crystal & case & method & result \\
\hline
Au_6/1T-SnS$_2$ (monolayer) & minimum-energy piled-up or vertical arrangement & r²SCAN+rVV10 & minimum Au-Au interatomic distance in the cluster 2.63 Å; min. distance to a surface sulfur atom 2.32 Å; Bader net charge on the supported cluster (positive = electron-deficient) 0.51 e; net spin magnetization of the cluster by Hirshfeld partitioning 0.0 Bohr magnetons; E$_{adh}$ (vs. isolated cluster at its as-adsorbed geometry, positive if bound) 4.58 eV \\
4-atom Au cluster on β-Si$_3$N$_4$(10$\bar{1}$0) with 4.5 NH$_2$ and 4.5 NH per nm² & minimum-energy piled-up or vertical arrangement & r²SCAN+rVV10 & minimum Au-Au interatomic distance in the cluster 2.50 Å; min. distance to a surface nitrogen atom 2.18 Å; Bader net charge on the supported cluster (positive = electron-deficient) -0.46 e; net spin magnetization of the cluster by Hirshfeld partitioning 0.0 Bohr magnetons; E$_{adh}$ (vs. isolated cluster at its as-adsorbed geometry, positive if bound) 4.42 eV \\